Calculated properties

[hybrid DFT (HSE06)] tetragonal ordered In0.25Ga0.75N in #121, point defect Ga_In (q = 0), 32-site supercell, all Δμ = 0 relative to the elemental phases (remark: doubtful: it includes the strain energy of another functional's geometry): formation energy = -1.22 eV
[DFT (r2SCAN)] tetragonal intermetallic TaPd14Cu in #123, point defect Cu_Pd (q = 0) (site 3 of 5), 32-site supercell, all Δμ = 0 relative to the elemental phases: formation energy = 0.03 eV